Simulation summary

Crystal & System & Functional & Remark & Result \\
\hline
amorphous In-Ga oxide (In:Ga = 1:1) & O atom (bonded to 3 Ga; 3.10 Å from the defect) at an O vacancy (charge 0; the missing O was bonded to 3 Ga; nearest metals Ga at 1.5 Å, Ga at 1.7 Å, Ga at 2.5 Å, In at 3.0 Å and Ga at 3.3 Å) & HSE06 on r2SCAN geometries & such values missed their lab check; a learned potential made the glass & C_Q (e²qQ/h) of ¹⁷O 6.80 MHz \\
gas-phase reaction AlF3 + H2O → AlF2(OH) + HF & - & PBE0-D3(BJ) & - & size of the imaginary frequency along the reaction coordinate at the transition state 47 cm-1; breaking O-H bond length in the transition state 1.696 Å; breaking Al-F bond length in the transition state 3.281 Å; d_TS(F-H), forming bond 0.940 Å; d_TS(Al-O), forming bond 1.696 Å \\
amorphous In-Ga oxide (In:Ga = 2:1) & O atom (bonded to 2 In and 1 Ga; 2.52 Å from the defect) at interstitial H (charge -1; as H on metal; nearest metals Ga at 1.8 Å, In at 1.8 Å, In at 2.9 Å, Ga at 3.0 Å and Ga at 3.3 Å) & LAK on r2SCAN geometries & such values missed their lab check; a learned potential made the glass; usually not the lowest form at this charge & C_Q (e²qQ/h) of ¹⁷O 4.49 MHz \\
amorphous 5:1:6 indium-gallium-zinc oxide & O atom (bonded to 2 In and 2 Zn; to 2 In and 3 Zn without the defect; 2.82 Å from the defect) at an O vacancy (charge +2; the missing O was bonded to 2 In and 2 Zn; nearest metals Zn at 1.9 Å, In at 2.2 Å, In at 2.3 Å, Zn at 2.6 Å and Ga at 3.2 Å) & LAK on r2SCAN geometries & such values missed their lab check; a learned potential made the glass & C_Q (e²qQ/h) of ¹⁷O 1.74 MHz \\